Compound, Symmetry, Theory, Mean density of states in a window of roughly ±0.4 eV centred on EF [states/eV per atom], Electron spin polarization in an energy window around EF [%], Largest local magnetic moment (spin contribution) [Bohr magnetons]
MnPtNi2N, P4/mmm, HSE06, 0.229, -16.83, 3.638